DFT results

crystal & case & method & remark & result \\
\hline
the gas-phase dissociation CoH(iPr-amd)⁻ → CoH + iPr-amd⁻ & iPr-amd: N,N'-diisopropylacetamidinato & ωB97M-V//ωB97X-D3(BJ) & not checked against measurements & dissociation energy at 0 K 2.29 eV \\
a free-standing (001) film of 3 cation layers cut from polar orthorhombic (Pca21) ZrO2 & polar axis c, with 2 H2O taken up on each face and 1 × (H⁺ taken off on the positive face and H⁺ added on the negative face) per 27 Å² cell & r2SCAN+rVV10 & not checked against measurements; the bare film is only metastable; sensitive to the arrangement of H & change in ionisation energy from the bare film (from the bulk band edge, mean of both faces) -1.44 eV \\